Simulation summary

DFT-HSE06 predicts that Ta2PtNiCu2Al2 [P-4m2] has a bulk modulus of 195 GPa.

DFT-PBEsol predicts that CaAuGa3 [I4mm] (remark: without LO-TO splitting) has a highest-frequency Γ mode without LO–TO splitting of 221 cm-1.

DFT-r2SCAN predicts that Ba4Pd [Fdd2] has a calculated density of 4.012 g/cm^3, a ⟨dNN⟩ of 3.152 Å, a lattice parameter along the a axis of 15.14 Å, a lattice parameter b of 15.54 Å, a cell parameter along the c axis of 9.226 Å and an average of the 6 shortest interatomic distances from the Pd site of 3.175 Å.

DFT-r2SCAN gives ErZnSn [P63/mmc] a near-Fermi-level density of states (DOS, window half-width ≈ 0.2 eV) of 1.583 states/eV per atom, a spin polarization ratio near the Fermi energy of -72.50 % and a largest local magnetic moment (spin contribution) of 2.807 Bohr magnetons.

SCAN+rVV10 gives Pt2Li [Fd-3m] a theoretical bandgap energy of 0.00 eV.

DFT-r2SCAN gives MgTiGa2 [P4/mmm] a mean atomic volume of 16.2 Å^3/atom.

TM predicts that HgSbAs [P3m1] (remark: doubtful: it includes the strain energy of another functional's geometry) has a heat of formation of 0.07 eV per atom.

PET-OMat-S (machine-learned potential) gives RuTi2O6 [P312] (+0.75% biaxial strain in the (0001) plane) an energy relative to the unstrained structure of 1.142 meV per atom and a mean in-plane normal stress in the tension-positive convention of 2.305 GPa.